Computed values

HSE06 run on free-standing 2H-WSe2 monolayer with an Re interstitial inside the layer (remark: its charges may be different centres) finished: stable charge state at midgap Fermi level = 0.00 e, maximum stable charge state = 1 e, lowest stable charge state = -1 e